Calculated properties

Si(111) covered by 1 ML H (one per top Si atom), etch step (*Si)SiHF2 + HF(g) → *SiH + SiHF3(g) (HF breaking the last Si-Si back bond), surface unit cell of 1.15 nm² | transition-state theory on HSE06-D3(BJ)//r2SCAN+rVV10 (remark: r2SCAN+rVV10 missed its lab check on barriers) | log10 of the rate per empty site in s⁻¹ for gas-phase reactant at 1 Torr crossing the barrier at 25 °C: -18.3 | log10 of the rate per empty site in s⁻¹ for gas-phase reactant at 1 Torr crossing the barrier at 250 °C: -9.4 | log10 of the rate per empty site in s⁻¹ for gas-phase reactant at 1 Torr crossing the barrier at 600 °C: -4.6 | log10 of the rate constant (s⁻¹) from the adsorbed state at 25 °C: -12.7 | log10 of the rate constant (s⁻¹) from the adsorbed state at 250 °C: -2.4